r²SCAN+rVV10 run on Ca(OH)2·H2O (Pm), species: H2O, start: crystal finished: mass that the first step gives off as H2O = 19.6 %